Calculated properties

bare TiN(100) surface versus an amorphous SiO$_{2}$ surface with 4.1 OH per nm², initial uptake of bis(tert-butylimido)bis(dimethylamido)molybdenum after the inhibitor bis(dimethylamino)dimethylsilane (100 Pa; a layer with a one-molecule gap in each cell wherever it stays), precursor at 10 Pa | transition-state theory on optB88-vdW//r2SCAN+rVV10 (no better than guessing on published processes) (remark: r2SCAN+rVV10 missed its lab check on sticking probabilities; first steps on ideal surfaces, not a film's selectivity; one patch of a glass that a learned potential made; the slab has a lower form; this approach missed its lab check on selectivity; uptake on SiO2 is rough; uptake on TiN(100) may be too high) | log10 of the uptake rate on TiN(100) over that on SiO$_{2}$ at 150 °C 2.6 | log10 of the uptake rate on TiN(100) over that on SiO$_{2}$ at 250 °C 4.4 | log10 of the uptake rate on TiN(100) over that on SiO$_{2}$ at 350 °C 5.6